Calculated properties

| Crystal | Space group | Theory | Result |
|---|---|---|---|
| γ-TiH | P42/mmc, no. 131 | DFT-r2SCAN | wavenumber of the softest optical phonon 206 cm-1; highest Γ-point phonon frequency without LO–TO splitting 1446 cm-1; local-mode frequency of hydrogen with the rest of the lattice clamped 1336 cm-1 |
| tetragonal Pt4ZnInSi | P4/mmm, no. 123 | DFT-r2SCAN | magnetization M 0.00 μ_B/atom |
| monoclinic K3H5P4O14 | C2/c, no. 15 | the Bethe-Salpeter equation (on r2SCAN's bands, from G0W0's gap) | computed lowest dipole-allowed excitonic transition energy (using the G_0W_0 gap) 8.39 eV |
| triclinic KNb2Cl11 | P-1, no. 2 | DFT-HSE06 | computed Eg (direct) 3.18 eV |
| LiCaBiTe | P4/nmm | r2SCAN+rVV10 | enthalpy of formation -1.11 eV/atom |
| triclinic PtRhSeBr5 | P-1, no. 2 | r2SCAN+rVV10 | magnetization M 0.00 μ_B/atom |
| orthorhombic AgInTe | Pnma, no. 62 | DFT-r2SCAN | ρ_calc 6.95 g/cm^3; energy above the convex hull of competing phases 169 meV/atom; cohesive energy (E_coh) 2.66 eV/atom |
| cubic Li4BrCl3 | Pm-3m, no. 221 | DFT-r2SCAN | magnetization M 0.00 μ_B/atom |